First-principles data

compound; case; theory; remark; result
the gas-phase reaction [Mg(nPr)2]2 → 2 Mg(nPr)2; -; a collision-limit estimate on r²SCAN-D4//PBE0-D3(BJ); not checked against measurements; "log10 of an upper bound on the high-pressure rate constant in s⁻¹ (200 °C) 6.0; log10 of an upper bound on the high-pressure rate constant in s⁻¹ (300 °C) 8.4; log10 of an upper bound on the high-pressure rate constant in s⁻¹ (400 °C) 10.2"
gas-phase reaction GaMe2(nPr) → GaMe2 + nPr; -; a collision-limit estimate on PBE0-D3(BJ); not checked against measurements; "log10 of an upper bound on the high-pressure rate constant in s⁻¹ (200 °C) -12.4; log10 of an upper bound on the high-pressure rate constant in s⁻¹ (300 °C) -6.9; log10 of an upper bound on the high-pressure rate constant in s⁻¹ (400 °C) -3.0"
the gas-phase reaction Sn(iPr)4 → Sn(iPr)3 + iPr; -; a collision-limit estimate on CCSD(T)//PBE0-D3(BJ); not checked against measurements; "log10 of an upper bound on the high-pressure rate constant in s⁻¹ (200 °C) -8.2; log10 of an upper bound on the high-pressure rate constant in s⁻¹ (300 °C) -3.1; log10 of an upper bound on the high-pressure rate constant in s⁻¹ (400 °C) 0.4"
gas-phase reaction InH3(OMe2) → InH3 + Me2O; -; a collision-limit estimate on r²SCAN-D4//PBE0-D3(BJ); not checked against measurements; "log10 of an upper bound on the high-pressure rate constant in s⁻¹ (200 °C) 9.9; log10 of an upper bound on the high-pressure rate constant in s⁻¹ (300 °C) 11.0; log10 of an upper bound on the high-pressure rate constant in s⁻¹ (400 °C) 11.7"
gas-phase reaction SnPh4 → SnPh3 + Ph; -; a collision-limit estimate on PBE0-D3(BJ); not checked against measurements; "log10 of an upper bound on the high-pressure rate constant in s⁻¹ (200 °C) -15.5; log10 of an upper bound on the high-pressure rate constant in s⁻¹ (300 °C) -9.2; log10 of an upper bound on the high-pressure rate constant in s⁻¹ (400 °C) -4.9"
gas-phase reaction NHI2 → NI2 + H; -; a collision-limit estimate on CCSD(T)//PBE0-D3(BJ); not checked against measurements; "log10 of an upper bound on the high-pressure rate constant in s⁻¹ (200 °C) -23.1; log10 of an upper bound on the high-pressure rate constant in s⁻¹ (300 °C) -16.2; log10 of an upper bound on the high-pressure rate constant in s⁻¹ (400 °C) -11.3"
the gas-phase reaction Zr(CH2tBu)(NMe2)3 → Zr(NMe2)3 + CH2tBu; -; a collision-limit estimate on CCSD(T)//PBE0-D3(BJ); not checked against measurements; "log10 of an upper bound on the high-pressure rate constant in s⁻¹ (200 °C) -12.4; log10 of an upper bound on the high-pressure rate constant in s⁻¹ (300 °C) -6.7; log10 of an upper bound on the high-pressure rate constant in s⁻¹ (400 °C) -2.7"
the gas-phase reaction PCl2(NHMe) → PCl2 + NHMe; -; a collision-limit estimate on CCSD(T)//PBE0-D3(BJ); not checked against measurements; "log10 of an upper bound on the high-pressure rate constant in s⁻¹ (200 °C) -16.6; log10 of an upper bound on the high-pressure rate constant in s⁻¹ (300 °C) -10.5; log10 of an upper bound on the high-pressure rate constant in s⁻¹ (400 °C) -6.1"
gas-phase reaction Ti(hmds)(OMe)3 → Ti(OMe)3 + hmds; hmds: bis(trimethylsilyl)amido; a collision-limit estimate on CCSD(T)//PBE0-D3(BJ); not checked against measurements; "log10 of an upper bound on the high-pressure rate constant in s⁻¹ (200 °C) -20.1; log10 of an upper bound on the high-pressure rate constant in s⁻¹ (300 °C) -12.5; log10 of an upper bound on the high-pressure rate constant in s⁻¹ (400 °C) -7.3"
gas-phase reaction InH2(iBu) → InH2 + iBu; -; a collision-limit estimate on ωB97M(2)//PBE0-D3(BJ); not checked against measurements; "log10 of an upper bound on the high-pressure rate constant in s⁻¹ (200 °C) -9.9; log10 of an upper bound on the high-pressure rate constant in s⁻¹ (300 °C) -4.8; log10 of an upper bound on the high-pressure rate constant in s⁻¹ (400 °C) -1.3"
gas-phase reaction [Zr(OMe)4]2 → 2 Zr(OMe)4; -; a collision-limit estimate on ωB97M(2)//PBE0-D3(BJ); not checked against measurements; "log10 of an upper bound on the high-pressure rate constant in s⁻¹ (200 °C) 2.5; log10 of an upper bound on the high-pressure rate constant in s⁻¹ (300 °C) 5.1; log10 of an upper bound on the high-pressure rate constant in s⁻¹ (400 °C) 6.9"
the gas-phase reaction YCp2Br → YCp2 + Br; -; a collision-limit estimate on PBE0-D3(BJ); not checked against measurements; "log10 of an upper bound on the high-pressure rate constant in s⁻¹ (200 °C) -34.1; log10 of an upper bound on the high-pressure rate constant in s⁻¹ (300 °C) -25.0; log10 of an upper bound on the high-pressure rate constant in s⁻¹ (400 °C) -18.6"
the gas-phase reaction PtI3 → PtI2 + I; -; a collision-limit estimate on r²SCAN-D4//PBE0-D3(BJ); "not checked against measurements; spin-orbit coupling is treated only roughly"; "log10 of an upper bound on the high-pressure rate constant in s⁻¹ (200 °C) -0.3; log10 of an upper bound on the high-pressure rate constant in s⁻¹ (300 °C) 2.3; log10 of an upper bound on the high-pressure rate constant in s⁻¹ (400 °C) 4.2"
the gas-phase reaction GaH2Me → GaHMe + H; -; a collision-limit estimate on ωB97M(2)//PBE0-D3(BJ); not checked against measurements; "log10 of an upper bound on the high-pressure rate constant in s⁻¹ (200 °C) -20.2; log10 of an upper bound on the high-pressure rate constant in s⁻¹ (300 °C) -13.6; log10 of an upper bound on the high-pressure rate constant in s⁻¹ (400 °C) -9.0"
the gas-phase reaction [GaI3]2 → 2 GaI3; -; a collision-limit estimate on ωB97M-V//PBE0-D3(BJ); not checked against measurements; "log10 of an upper bound on the high-pressure rate constant in s⁻¹ (200 °C) 10.8; log10 of an upper bound on the high-pressure rate constant in s⁻¹ (300 °C) 12.3"
gas-phase reaction BMe2(OH) → BMe(OH) + Me; -; a collision-limit estimate on ωB97M(2)//PBE0-D3(BJ); not checked against measurements; "log10 of an upper bound on the high-pressure rate constant in s⁻¹ (200 °C) -29.7; log10 of an upper bound on the high-pressure rate constant in s⁻¹ (300 °C) -21.3; log10 of an upper bound on the high-pressure rate constant in s⁻¹ (400 °C) -15.4"